DFT results

According to WC, the trigonal AgBiAsI(11-20) surface [#156] (film thickness 8.5 Å) has an ionization energy of 5.23 eV.
According to PBE, the rhombohedral MgPbSeTe(11-20) surface [#160] (film thickness 8.5 Å) has an ionization energy of 5.08 eV.
According to PBE+D3, a free-standing 2D crystal of rhombohedral Sb2S3 (diantimony trisulfide) [#166] (2 layers thick) has an ionization energy of 5.47 eV.
At the PBEsol level, the trigonal LiCuClBr(11-20) surface [#156] (film thickness 11.6 Å) shows an ionization energy of 5.41 eV.
At the PBEsol level, a neutral Se vacancy (site 1 of 6) in a sheet of BiSb3Se6 (20-atom cell) shows an ionization energy of 4.96 eV.
At the HSE06@PBE level, a free-standing 2D crystal of trigonal HfSSe [#156] (2 layers thick) shows an ionization energy of 6.15 eV.
At the PBE level, the (100) surface of GaAlP2 [P-4m2] (13.6 Å film) shows an ionization energy of 5.50 eV.
At the PBE+D3(BJ) level, a free-standing 2D crystal of hexagonal HfSe2 (hafnium(IV) selenide) [#194] (4 layers thick) shows an ionization energy of 5.73 eV.
At the HSE06 level, the (110) surface of diaspore (HAlO2) [Pnma] (4.1 Å film) shows an ionization energy of 7.83 eV.
At the HSE06@PBE level, a free-standing 2D crystal of rhombohedral BiSbTe3 [#160] (2 layers thick) (remark: doubtful) shows an ionization energy of 4.93 eV.
At the LDA level, a free-standing 2D crystal of trigonal Sc2Ge2S5 [#164] (1 monolayer) shows an ionization energy of 6.29 eV.
According to PBE+D3(BJ), a free-standing 2D crystal of monoclinic BiSc3SeTe5 [#8] (1 monolayer) (remark: doubtful) has an ionization energy of 4.87 eV.
At the HSE06 level, the orthorhombic In2GaAsSb2(010) surface [#44] (film thickness 13.5 Å) shows an ionization energy of 4.84 eV.
In experiments on HgTe (F-43m), the ionisation energy is 5.5 eV (photoelectric threshold). According to PBEsol, the (110) surface of HgTe [F-43m] (6.9 Å film) has an ionization energy of 4.89 eV.
Experiment gives CdTe (phase not stated) an ionisation energy of 5.78 eV (photothreshold). According to PW91, the hexagonal cadmium(II) telluride(10-10) surface (film thickness 16.2 Å) has an ionization energy of 5.27 eV.
According to r²SCAN+rVV10, the rhombohedral SnCSi6(11-20) surface [#160] (film thickness 3.7 Å) has an ionization energy of 4.82 eV.